* interstitial H near the interface between nitrided SiO2 and the polar faces of 4H-SiC, 4.7 Å into the 4H-SiC from interface 2, the C face, (000-1), of 4H-SiC against nitrided SiO2, bonded to 1 C at charge +1, bonded to 4 Si at charge -1: TASK (remark: one site in one model; its depth differs with its charge; the same calculation in HSE06 missed its lab check) U_eff (q = 0) -1.36 eV
* O_i near the a-Al2O3/a-In3GaZn2O8 interface, 2.7 Å into the amorphous In3GaZn2O8 from interface 1, bonded to 1 In + 1 O + 1 Zn at charge +1, bonded to 2 Ga + 1 In at charge -2: HSE (remark: one site in one model; the defect moves or rebonds away from this site; not converged with the cell's size; this method missed its lab check) U_eff (q = -1) -1.38 eV
* near-interface arsenic vacancy in the HfO2/Ga-terminated GaAs(001) stack, 7.6 Å from interface 1 toward the GaAs bulk, top cation-terminated (001) GaAs/HfO2 boundary, bonds to 4 Ga: TASK (remark: one site in one model; includes a wider rearrangement of the stack; the same calculation in HSE06 missed its lab check) U_eff (q = -1) 1.09 eV
* an As vacancy near the interface of Al2O3 on In-terminated InAs(001), 5.1 Å into the InAs from interface 1, the upper cation-terminated (001) face of InAs against Al2O3, at a site bonded to 4 In: TASK (remark: one site in one model; the same calculation in HSE06 missed its lab check) U_eff (q = 0) -0.06 eV, U_eff (q = -1) 0.66 eV
* near-interfacial oxygen vacancy in the HfO2/Ge(001) system, 0.4 Å into the amorphous HfO2 from interface 1, the upper (001) face of Ge against HfO2, at a site bonded to 2 Ge + 1 Hf: r²SCAN (remark: one site in one model; includes a wider rearrangement of the stack; the carrier is trapped on other atoms nearby; the same calculation in HSE06 missed its lab check) U_eff (q = 0) 1.01 eV
* an O vacancy near the interface of SiO2 on Si(111), 2.4 Å into the amorphous SiO2 from interface 1, at a site bonded to 2 Si: HSE (remark: one site in one model; the carrier is trapped on other atoms nearby; its rebonding leaves an atom further out short of a bond; this method missed its lab check) U_eff (q = +1) -0.75 eV
* O vacancy near the a-Al2O3/ZnO(11-20) interface, d = 2.3 Å from interface 1 into ZnO, NN: 4 Zn: TASK (remark: one site in one model; the same calculation in HSE06 missed its lab check) U_eff (q = +1) -0.65 eV
* As vacancy near the interface of Al2O3 on an As-terminated GaAs(001) surface, GaAs side of interface 1 (upper As-terminated (001) face, against Al2O3), 0.7 Å deep, coordinated by 2 Al + 2 Ga: HSE (remark: one site in one model; includes a wider rearrangement of the stack; the defect moves or rebonds away from this site; the carrier is trapped on other atoms nearby; this method missed its lab check) U_eff (q = -1) 1.20 eV
* As vacancy near the Al2O3/cation-terminated In0.5Ga0.5As(001) interface, distance into In0.5Ga0.5As from interface 1 of 2.0 Å, interface 1 being the upper (001) face of In0.5Ga0.5As with cation termination, against Al2O3, neighbours 2 Ga + 2 In: HISS (remark: one site in one model; includes a wider rearrangement of the stack; not converged with the cell's size; the same calculation in HSE06 missed its lab check) U_eff (q = -2) -0.73 eV
* H interstitial close to the Ge(001)/GeO2 interface, 0.3 Å deep in the amorphous GeO2 measured from interface #2, number of O bonds 1 for charge +1 e and 1 for charge -1 e: HSE (remark: one site in one model; includes a wider rearrangement of the stack; the H stays a proton, with its electrons on the stack's own atoms; this method missed its lab check) U_eff (q = 0) -0.41 eV
* vacant N site near the boundary between Al2O3 and Al0.25Ga0.75N(0001), 6.1-Å depth in Al0.25Ga0.75N relative to interface 2, (000-1) (N-polar) Al0.25Ga0.75N face adjoining Al2O3, bonded to 4 Ga atoms: TASK (remark: one site in one model; the same calculation in HSE06 missed its lab check) U_eff (q = +1) 2.51 eV, U_eff (q = 0) 0.01 eV
* interface-adjacent H interstitial in the Al2SiO5/GaN(0001) heterostructure, z = 3.3 Å into the a-Al2SiO5 from interface 2, GaN N face (000-1) against amorphous Al2SiO5, coordination 1 O (q = +1) and 2 Al (q = -1): HISS (remark: one site in one model; includes a wider rearrangement of the stack; not converged with the cell's size; the same calculation in HSE06 missed its lab check) U_eff (q = 0) -4.54 eV